Calculated properties

We ran r2SCAN meta-GGA on the point defect Ca_{Y} in M'-type yttrium tantalate (1 in 4) and found that its total magnetization of the cell is 0.955 Bohr magnetons and its largest local spin magnetic moment μ_spin is 0.072 Bohr magnetons.
When the point defect Bi_{Mg} in CaTi2O4-type magnesium aluminate (1 in 10) is calculated with SevenNet-0 (machine-learned potential), the ΔE_sub is 6.96 eV.
When the point defect Cl_{S} (site 2 of 3) in Mn₂TiS₆ [P3̄m1] (1 in 24) is calculated with HSE06 hybrid DFT, the total magnetization of the cell is 25 Bohr magnetons and the largest local spin magnetic moment μ_spin is 3.734 Bohr magnetons.
We ran r2SCAN+D3(BJ) on the (100) surface of AuCuRb₂Cl₆ [I4/mmm] (14.0 Å film) and found that its electron affinity (EA) is 5.48 eV.